potassium tantalum niobium oxide K2TaNbO6 in Fm-3m, neutral Ta-site vacancy (V(Ta)), 40-atom cell by GGA-PBEsol (remark: doubtful: the moment doesn't fit the electron count, so bands are partly filled on this k-mesh) → net μ_spin per cell 4.583 μ_B, largest on-site spin moment 0.473 μ_B
Ta-Nb-Al compound TaNbAl6 in C2/m by MS2 → density of states within about 0.4 eV of the Fermi energy 0.155 states/eV per atom
V2CP MAX phase, (11-20) facet, 7.6 Å film by WC (remark: doubtful: it includes the strain energy of another functional's geometry) → specific surface energy 2.96 J m-2
hafnium zirconium titanium nitride HfZrTiN3 in P3m1, C substituting for N (C(N)) (next to 3 Hf and 3 Zr), 1 in 12 by SevenNet-0 (machine-learned potential) → substitution energy 1.42 eV
Pt-Hg compound PtHg2 in P4/mmm, Ag substituting for Pt (Ag(Pt)), 1 in 8 by GGA-PBEsol → density of states within about 0.4 eV of the Fermi energy 0.315 states/eV per atom
indium gallium sulfide InGa3S4 in P3m1, neutral S-site vacancy (V(S)) (site 4 of 4), 32-atom cell by PBE+rVV10L → calculated widest DOS gap near the Fermi level EF 0.806 eV, calculated HOMO-LUMO gap 0.806 eV
Pd4Te3S5 in R3 by r²SCAN (remark: doubtful: it includes the strain energy of another functional's geometry) → formation energy -0.26 eV atom⁻¹
In3NPAs in P3m1 by DFT-LDA → density of states within about 0.2 eV of the Fermi energy 0.115 states/eV per atom
aluminum nitride (AlN) in F-43m, Se substituting for N (Se(N)), 1 in 27 by r²SCAN (remark: doubtful) → net μ_spin per cell 0.335 μ_B, largest on-site spin moment 0.002 μ_B
InGaPAs in Pmn21, (100) surface, 6.2 Å film by DFT-LDA (remark: doubtful: it includes the strain energy of another functional's geometry) → specific surface energy 0.81 J m-2
tin lead oxide SnPb5O8 in P42212 by MACE-MPA-0 (machine-learned potential) → VRH shear modulus G 15.32 GPa, Young's modulus (Voigt–Reuss–Hill average) 41.24 GPa, highest Γ-point phonon frequency of the simulation cell 542.8 cm⁻¹, ΔE_mix vs. P42/mbc Pb3O4 and P42/mbc Sn3O4 -99.39 meV/atom, isotropic Poisson ratio (VRH) 0.346
θ-Al2Cu in I4/mcm, neutral H interstitial, 24-atom cell by PBE+D4 → density of states within about 0.4 eV of the Fermi energy 0.311 states/eV per atom